Simulation summary

In2SbP [I-42d, No. 122] by r²SCAN+rVV10 → rigidity modulus 28 GPa, E 71 GPa